[r²SCAN] Na2CoSe2 [Ibam] (remark: not the ground state): density of states within about 0.4 eV of the Fermi energy = 0.462 states/eV per atom, spin polarization around the Fermi energy = -93.87 %, max. atomic spin moment ms = 2.265 μB
[r²SCAN] Rh5Co8Ni3 [P3m1]: density of states within about 0.4 eV of the Fermi energy = 0.937 states/eV per atom, spin polarization around the Fermi energy = -42.41 %, max. atomic spin moment ms = 2.074 μB
[optB88-vdW] TiW6 [R-3m], Sc_{Ti} center, 1 of 4 replaced: density of states within about 0.4 eV of the Fermi energy = 0.508 states/eV per atom
[MS0] Ta2RuCoSi2 [R-3m], H_{i}^× center, 24-site supercell: density of states within about 0.4 eV of the Fermi energy = 0.578 states/eV per atom
[r²SCAN] Hf2Cr3Si [P6_3/mmc], Y_{Hf} center, 25% Y doping: density of states within about 0.4 eV of the Fermi energy = 0.966 states/eV per atom
[r2SCAN+SOC] LaRhPdGa2 [I-4m2], Zn_{Ga} center, 1 of 10 replaced: density of states within about 0.4 eV of the Fermi energy = 0.578 states/eV per atom
[r2SCAN-L] TiNbWAl [F-43m], W_{Ti}^× center, 32-site supercell: density of states within about 0.4 eV of the Fermi energy = 0.784 states/eV per atom
[rMS-RPBEl] Mg14MnGa [P-6m2], V_{Mg}^× center (next to 10 Mg and 2 Mn), 48-site supercell: density of states within about 0.4 eV of the Fermi energy = 0.416 states/eV per atom, spin polarization around the Fermi energy = -19.67 %, max. atomic spin moment ms = 4.097 μB
[TM] TaWS2Se2 [R3m], Te_{Se} center (next to 3 W), 1 of 8 replaced (remark: doubtful: the average over energy may be far from the value at the Fermi level itself, and can even change the other way): density of states within about 0.4 eV of the Fermi energy = 0.355 states/eV per atom
[DFT-LDA] YAg2Si2 [I4/mmm], Sr substituting for Y, 1 in 5: density of states within about 0.4 eV of the Fermi energy = 0.249 states/eV per atom
[SCAN+rVV10] Ag2AlGaTe4 [Pc]: density of states within about 0.4 eV of the Fermi energy = 0.100 states/eV per atom
[GGA-PBEsol] Ru6GeSi5 [Pmmm], V_{Si}^× center (site 1 of 3), 24-site supercell: density of states within about 0.4 eV of the Fermi energy = 0.382 states/eV per atom